Calculations on the ligand transfer F* + AlCl2(CH3) → Cl* + AlFCl(CH3), which hands Cl to a top Zr atom (originally bonded to 5 F and 3 O) on fluorinated (-111)-oriented slab of monoclinic ZrO2 with 18.0 × 10¹⁴ fluorine atoms per cm² (periodic surface cell, 1.33 nm² in area) with RPBE//r²SCAN+rVV10 (remark: r2SCAN+rVV10 missed its lab check on barriers; a higher saddle may lie on the way; a more strongly bound state lies off this path; the barrier may be largely the molecule's release from another site; the starting site has a lower form; the surface is metastable, as it has a lower form) yield an effective barrier including desorption, defined as the largest rise from any state to a later state of 0.34 eV.

Calculations on the reaction OH* + HCOOH → O2CH* + H2O (surface group's replacement) on hydroxylated cubic bixbyite In2O3(111) with 3.4 bridging OH groups per nm² (slab model with a 1.78 nm² lateral cell) with RPBE//r²SCAN+rVV10 (remark: not checked against measurements; no saddle was found; the barrier from the intact adsorbed state is unknown; the product isn't quite the equation's) yield an energetic span of the reaction path, desorption included (largest rise from any state to a later one) of 0.06 eV.

Calculations on the ligand transfer F* + AlCl(CH3)2 → CH3* + AlFCl(CH3), which hands CH3 to a top Al atom (originally bonded to 2 O and 2 F) on fluorinated α-Al2O3(0001), θ(F) = 10.2 nm⁻² (periodic surface cell, 1.37 nm² in area) with r²SCAN+rVV10 (remark: this method missed its lab check on barriers; a higher saddle may lie on the way; a more strongly bound state lies off this path; the starting site has a lower form) yield an effective barrier including desorption, defined as the largest rise from any state to a later state of 1.38 eV.

Calculations on inward N diffusion at Al-terminated θ-CuAl2(001) (N coverage 5.5 nm⁻² (4 per cell), least strongly bound atom, lowest-energy subsurface site at depth ≤ 2.15 Å → lowest-energy site at depth 2.15–5 Å, others stay on the surface) with rev-vdW-DF2 (remark: not checked against measurements; a whole plane shifted sideways, so it may depend on the slab's size) yield an overall activation barrier Ea (not ZPE-corrected) of 0.94 eV, a ΔE_ZPE (transition state minus initial state) of -0.03 eV and a frequency prefactor evaluated at 300 °C of 8.1e+12 s⁻¹.

Calculations on the ligand transfer F* + AlCl(CH3)2 → CH3* + AlFCl(CH3), which hands CH3 to a top Sc atom (originally bonded to 5 F; already with 1 CH3 in place of as many F) on fivefold-coordinated site on ScF3(100) (periodic surface cell, 1.62 nm² in area) with rev-vdW-DF2//r²SCAN+rVV10 (remark: r2SCAN+rVV10 missed its lab check on barriers; a higher saddle may lie on the way; a lower path may exist; other bonds change too; the product has a lower form) yield an effective barrier including desorption, defined as the largest rise from any state to a later state of 3.63 eV.

Calculations on outward migration of nitrogen at the Ir(211) stepped surface (most weakly bound atom of a 5.5 atoms/nm² N adlayer (4 per cell), the rest remaining adsorbed, from its most stable site at a depth of 2.15–4.3 Å to its most stable subsurface site within 2.15 Å of the surface) with r²SCAN+rVV10 on rescaled rev-vdW-DF2 geometries (remark: not checked against measurements) yield an overall activation barrier Ea (not ZPE-corrected) of 1.77 eV.

With RPBE//r²SCAN+rVV10, we obtain for the reaction O-Sb(NMe2)2* + H2O → O-Sb(NMe2)(OH)* + HNMe2 (co-reactant's ligand exchange; following O-H* + Sb(NMe2)3 → O-Sb(NMe2)2* + HNMe2; the grafted Sb is bonded to one O of the surface) on hydroxylated α-cristobalite SiO2(101) with 4.9 single silanols per nm² (slab model with a 1.63 nm² lateral cell) (remark: r2SCAN+rVV10 missed its lab check on barriers; a higher saddle may lie on the way; other bonds change too; the saddle covers only a later part of the step) an energetic span of the reaction path, desorption included (largest rise from any state to a later one) of 0.68 eV.

Calculations on inward migration of oxygen at the Si/Ti-terminated (0001) surface of Ti5Si3 (10.4 O/nm² (5/cell), weakest-bound adatom, surface → subsurface (≤ 2.15 Å deep), most stable site of each, rest on the surface) with RPBE on rescaled rev-vdW-DF2 geometries (remark: not checked against measurements; metastable, as a structure with one of the layer's atoms under the surface lies lower; the saddle leads to a state with another adatom moved) yield an overall activation barrier Ea (not ZPE-corrected) of 0.64 eV.

Calculations on the etch step *RuF4 + *F → RuF5(g) (the Ru is an adatom, and takes F from the terrace) on Ru(10-10) with 4.4×10¹⁴ F/cm² on its terrace (periodic surface cell, 0.92 nm² in area) with RPBE//r²SCAN+rVV10 (remark: not checked against measurements; a structure isn't fully relaxed; its electronic state is in doubt; other bonds change too; r2SCAN+rVV10's magnetism here may be an artefact; the open-shell product is less sure) yield an effective barrier including desorption, defined as the largest rise from any state to a later state of 3.56 eV.

With r²SCAN+rVV10 on rescaled rev-vdW-DF2 geometries, we obtain for outward diffusion of C at the TiN(100) surface (absorbed C (up to 2.15 Å deep) to adsorbed, each in its lowest-energy site, 1.4 atoms/nm²) (remark: not checked against measurements; a host atom moved far off its site) an overall activation barrier Ea (not ZPE-corrected) of 1.26 eV.

With ωB97M-V//r²SCAN+rVV10, we obtain for the ligand transfer F* + HBr → Br* + HF, which hands Br to a top Hf atom (originally bonded to 6 F) on HfF4(100) (periodic surface cell, 1.52 nm² in area) (remark: r2SCAN+rVV10 missed its lab check on barriers; a lower path may exist; a more strongly bound state lies off this path) an effective barrier including desorption, defined as the largest rise from any state to a later state of 0.87 eV.

Calculations on inward migration of hydrogen at the Si/Ti-terminated (210) surface of TiSi (axes b < c < a, 1.0 H atoms/nm², from its most stable site on the surface to that up to 2.15 Å deep) with RPBE on rescaled rev-vdW-DF2 geometries (remark: not checked against measurements) yield an overall activation barrier Ea (not ZPE-corrected) of 0.51 eV.